First-principles data

Compound  Case  Functional  Remark  Atomic s spin population ρs in the PAW sphere [electrons]  Atomic p spin population (PAW sphere) [electrons]  d-orbital spin population in the atom's PAW sphere [electrons]
low-density amorphous InGaZnO4 (5.53 g/cm³)  In atom (neighbours O at 2.05, 2.18, 2.20 and 2.31 Å; nearest metal Zn at 3.04 Å; 1.93 Å from the defect) with the most spin in its sphere at an O vacancy with one H 2.4 Å away (charge 0; as H on metal; the missing O was bonded to 2 In and 1 Zn; the metals nearest to the vacant site are In at 1.9 Å, In at 2.3 Å, Zn at 2.4 Å, In at 3.2 Å and Zn at 3.3 Å)  LAK on r2SCAN geometries  a learned potential made the glass; this form is never the stable one in HSE06  0.159  0.106  -0.001